Calculations on a pair made of an O interstitial and F substituting for O in α-aluminum(III) oxide (space group R-3c, No. 167) with r2SCAN (remark: the host may rearrange around F_O–O_i(+2)) yield a complex binding energy (positive = bound) for F_O⁺ + O_i⁺ → (F_O–O_i)²⁺ of 0.07 eV.
With r2SCAN, we obtain for a pair made of Sc substituting for Hf and La substituting for Hf in ordered Hf0.5Zr0.5O2 (space group Pc, No. 7) (ordered alloy phase) (remark: the host may rearrange around La_Hf–Sc_Hf(0)) a complex binding energy (positive = bound) for La_Hf⁰ + Sc_Hf⁰ → (La_Hf–Sc_Hf)⁰ of 0.68 eV.